Computed values

Calculations on rhombohedral C3H12GaN (R3m, no. 160) (at p = 8 GPa) with rVV10 (remark: without LO-TO splitting) yield an ω_max(Γ) of 3084 cm⁻¹.

With AM05, we obtain for monoclinic Al1 Cu1 S1 Se1 (Pc, no. 7) (ordered P1 structure with 50% unlike-atom pairs) an electron band mass of 0.18 m_e.

Calculations on fluorite-type LaH2 (Fm-3m, no. 225) with r2SCAN meta-GGA yield an average DOS within approximately ±0.2 eV of the Fermi level of 0.305 states/eV per atom, a mean Fermi speed of 5.327 10⁵ m/s, a Hill shear modulus of 36.85 GPa, a Young's modulus E in the Hill approximation of 92.78 GPa, a second-order elastic constant C11 of 93.94 GPa and a second-order elastic constant C12 of 49.17 GPa.

With r2SCAN meta-GGA, we obtain for Cs4CdIn2Cl12 (R-3m) (on the lattice of Cs4CdBi2Cl12) an avg. NN distance r_NN of 2.811 Å and a ⟨d⟩ from the In site to its 6 NNs of 2.576 Å.

Calculations on Hf2Ti2NbN5 (R-3m) (+1.2% biaxial strain in the (0001) plane) with PET-MAD-S 1.6 (machine-learned potential) yield a volume per atom of 10.8 Å³ per atom.

With vdW-DF2, we obtain for Bi2GaSbTe6 (Pm) (Pm order with 30% unlike pairs) an average DOS within approximately ±0.4 eV of the Fermi level of 0.267 states/eV per atom.

Calculations on Ti2ZnN MAX phase with PBEsol+DMFT yield a largest screened d-shell local moment in the paramagnetic phase of 0.111 μB, a max. d-shell μ_inst of 1.575 μB and a ratio of the quasiparticle effective mass to the band mass of 1.188.

Calculations on tetragonal Fe1 Ru5 Si4 (P4/mmm, no. 123) with PBEsol+DMFT (remark: not the ground state) yield a largest screened d-shell local moment in the paramagnetic phase of 2.642 μB and a max. d-shell μ_inst of 2.857 μB.

With GGA-PBEsol, we obtain for triclinic S1 Se2 Te2 Zn5 (P1, no. 1) (ordered P1 structure with 61% unlike-atom pairs) a volume per atom of 23.7 Å³ per atom.

With r2SCAN meta-GGA, we obtain for triclinic C4 F2 O2 Tl1 (P-1, no. 2) (uniaxial ε_[010] = +1.5%, ε_⊥ = 0) a strain energy per atom of -0.053 meV atom⁻¹ and a tension-positive uniaxial stress of 0.477 GPa.

With rVV10, we obtain for triclinic C12H12N2Te2 (P-1, no. 2) (at p = 4 GPa) a hole effective mass m_h* harmonically averaged over directions of 0.719 m_e.

With HSE06 hybrid DFT, we obtain for rhombohedral Ag3 As1 K3 Sb1 (R3m, no. 160) (at p = 6 GPa) a calculated bandgap energy of 1.46 eV.